Simulation summary

Crystal & Symmetry & Theory & Result \\
\hline
K$_{3}$P$_{6}$N$_{11}$ & P4$_{1}$32, no. 213 & r²SCAN & calculated band gap E$_{g}$ 4.57 eV \\
PbMgFe2O6 & R3 & HSE & calculated smallest direct band-gap energy E$_{g}$,dir 2.70 eV; calculated E$_{gap}$ with SO coupling 2.48 eV \\